Simulation summary

With r²SCAN, we obtain for cubic BaBi3 (space group Pm-3m) (remark: doubtful) a DOS within ~0.2 eV of E_F of 0.562 states/eV per atom and a ⟨v_F⟩ of 8.363 10⁵ m/s.
Calculations on trigonal ScInAlN3 (space group P3m1) with PW91 yield a mean atomic volume of 11.0 Å^3/atom.
With PET-OMAD-S (machine-learned potential), we obtain for NaSnN (space group P63mc) an E_f of -0.17 eV per atom.
With GGA-PBEsol, we obtain for tetragonal B2NP (space group P-4m2) a lowest optical-branch frequency at the BZ center (negative for an imaginary mode) of 402.6 1/cm.
With LAK, we obtain for ZnTe (space group F-43m) (-3.6% biaxial strain in the (001) plane) an electron band mass of 0.12 m_0. As measured, unstrained ZnTe (F-43m) has an electron mass of 0.12 m_e (average weighted mass).
With GGA-PBE, we obtain for rhombohedral InAlN2 (space group R3m) a hole conductivity effective mass (directional harmonic mean) of 0.319 m_0.
With GGA-PBEsol, we obtain for cubic TiWMoNi (space group F-43m) a lattice parameter a of 6.110 angstrom, a density ρ of 11.25 g cm⁻³ and an average nearest-neighbor distance of 2.646 angstrom.
Calculations on AlB2-type TaB2 with rev-vdW-DF2 yield a calculated band gap of 0.00 eV. When it is measured, the band gap is 0 eV (metallic, no gap).